Simulation summary

Within r2SCAN+rVV10, a polar o-phase (Pca21) HfO2 (111) film with 8 layers of metal ions and vacuum on both sides (polar axis c, with 4 H2O taken up on each face and 1 × (H⁺ taken off on the positive face and H⁺ added on the negative face) per 45 Å² cell) (remark: not checked against measurements; some molecules are loosely bound and turn easily; sensitive to the arrangement of H) is found to have a vacuum level on the side the polarization points toward minus that on the opposite side of 1.19 eV and an IP − IP_bare (each from the bulk valence band edge and averaged over both faces) of -1.68 eV.
a polar o-phase (Pca21) Hf0.5Zr0.5O2 (001) film with 6 layers of metal ions and vacuum on both sides (polar axis c, Hf and Zr in alternate planes, at -3% biaxial strain, with 1 × (OH⁻ added on the positive face and H⁺ added on the negative face) per 25 Å² cell) was studied in r2SCAN on r2SCAN+rVV10 geometries (remark: not checked against measurements; sensitive to the arrangement of H), where its vacuum level on the side the polarization points toward minus that on the opposite side equals -0.66 eV.
Within r2SCAN on r2SCAN+rVV10 geometries, a polar o-phase (Pca21) ZrO2 (101) film with 8 layers of metal ions and vacuum on both sides (polar axis c, at +1.5% biaxial strain, bare) (remark: not checked against measurements; it may have no barrier to the lower form; only metastable) is found to have a vacuum level on the side the polarization points toward minus that on the opposite side of -1.28 eV.